DFT results

Within r2SCAN+rVV10, B on Mo's site in alpha-MoO3 (Pnma) (remark: the spin is unsure) is found to have an on-site magnetic moment of B in the +1 charge state, integrated over the PAW sphere of 0.00 Bohr magnetons and an on-site magnetic moment of B in the 0 charge state, integrated over the PAW sphere of -0.01 Bohr magnetons.